{"formula": "(101) face of α-cristobalite (SiO2) bearing 4.9 single silanols (≡Si–OH) per square nanometre", "case": "reaction O-W(NtBu)2(NMe2)* + NH3 → O-W(NtBu)2(NH2)* + HNMe2 (co-reactant's ligand exchange; following O-H* + W(NtBu)2(NMe2)2 → O-W(NtBu)2(NMe2)* + HNMe2; the grafted W is bonded to one O of the surface), slab area 1.63 nm² per cell", "xc": "HSE06-D3(BJ)//r²SCAN+rVV10", "remark": "not checked against measurements", "energy of adsorption of the unreacted species (exothermic taken as negative) [eV]": -0.70, "reaction energy after byproduct desorption, relative to the separated reactants [eV]": 0.45, "reaction energy from separated reactants to separated products at the most favorable site found [eV]": 0.30, "E(adsorbed products before desorption) − E(separated reactants) [eV]": 0.21, "desorption energy of the gaseous byproduct [eV]": 0.24}
{"formula": "β-Si3N4(0001) terminated with 6.0 NH2 and 6.0 NH groups per nm²", "case": "reaction N-H* + SiH2(NMe2)2 → N-SiH2(NMe2)* + HNMe2 (first ligand exchange), slab area 1.50 nm² per cell", "xc": "HSE06-D3(BJ)//r²SCAN+rVV10", "remark": "not checked against measurements", "energy of adsorption of the unreacted species (exothermic taken as negative) [eV]": -0.59, "reaction energy after byproduct desorption, relative to the separated reactants [eV]": -0.47, "reaction energy from separated reactants to separated products at the most favorable site found [eV]": -0.52, "E(adsorbed products before desorption) − E(separated reactants) [eV]": -0.72, "desorption energy of the gaseous byproduct [eV]": 0.25}
{"formula": "Ge(100)-(2×1), with one H on each dimer atom", "case": "etch step (*Ge)2(*GeH)GeCl + HF(g) → (*Ge)2GeClF + *GeH2 (HF breaking the Ge-Ge dimer bond), 1.28 nm² cell", "xc": "HSE06-D3(BJ)//r²SCAN+rVV10 with a ωB97M-V cluster correction", "remark": "not checked against measurements", "adsorption energy of the pre-reaction complex (negative if exothermic) [eV]": -0.32, "ΔE_rxn from isolated reactants to product [eV]": -0.48}
{"formula": "dimerized Si(100)-(2×1) with one terminal Si-Br bond per dimer atom", "case": "etch step (*Si)2(*SiBr)SiBr + F2(g) → (*Si)2SiBrF + *SiBrF (F2 breaking the Si-Si dimer bond), supercell cross-section 1.18 nm²", "xc": "RPBE//r²SCAN+rVV10", "remark": "not checked against measurements", "adsorption energy of the pre-reaction complex (negative if exothermic) [eV]": 0.00, "ΔE_rxn from isolated reactants to product [eV]": -5.01, "E(product) − E(separated reactants) at the best site found [eV]": -5.02}